DFT results

When YGa$_{2}$Al$_{3}$N$_{6}$ (P3m1) (under biaxial strain of +3% in the (11$\bar{2}$0) plane) is calculated with PW91, the cell volume per atom is 12.8 Å3/atom.
When AlGa (P4/mmm) (P = 2 GPa) is calculated with rVV10, the minimum optical phonon frequency ω$_{min}$ at the Γ point (imaginary modes negative) is 131.3 cm^-1.
When YSc$_{4}$N$_{5}$ (I4/m) is calculated with PET-MAD-S 1.6 (machine-learned potential), the elastic constant C$_{44}$ is 153.4 GPa, the polycrystalline Poisson's ratio ν (Hill average) is 0.171, the polycrystalline longitudinal sound velocity is 9.014 km/s, the isotropic aggregate V$_{S}$ is 5.678 km/s and the elastic-constant Debye temperature T$_{D}$ is 813.0 K.
We ran PBE on Zr$_{2}$NbN$_{3}$ (P$\bar{3}$m1) and found that its density of states within about 0.2 eV of the Fermi energy is 0.359 states/eV per atom.
When TaW$_{5}$N$_{6}$ (Pm) is calculated with r2SCAN, the cell length a is 5.770 angstrom, the unit cell dimension b is 2.871 angstrom, the unit cell dimension c is 7.619 angstrom, the calculated density is 15.84 g cm⁻³, the mean nearest-neighbour distance is 2.181 angstrom and the conventional-cell β is 100.4 °.
We ran HSE06@PBE on MgCdS$_{2}$ (P3m1) ([1$\bar{1}$00] axis strained uniaxially by -1%) and found that its computed E$_{g}$ is 2.81 eV.
When FeCoAs$_{2}$ (Pmn2$_{1}$) (under biaxial strain of -2.4% in the (001) plane) is calculated with PBEsol, the maximum distance from Fe to its first-shell neighbors is 2.919 angstrom and the ε$_{zz}$ (z normal to the (001) plane) is 2.311 %.
When Ga4Al2P5Sb (Cm) (-0.8% biaxial strain in the (010) plane) is calculated with GFN1-xTB (tight binding), the cell volume per atom is 22.6 Å3/atom.